Within r2SCAN+rVV10, a surface W atom (bonded to 10 W, and to N and Sn of the adsorbate; 0.2 Å above the adsorbate-free surface's top heavy atom; one of 2 alike) beside intact adsorbed Sn(NMe2)4 on clean W(110) surface (0.88 nm⁻² coverage) (remark: at best metastable, as a reacted form is lower) is found to have a shortest W–W bond length of 2.73 Å, a longest W–W bond length of 3.33 Å, a tungsten–nitrogen bond distance to the adsorbate of 2.23 Å and a tungsten–tin bond distance to the adsorbate of 2.94 Å.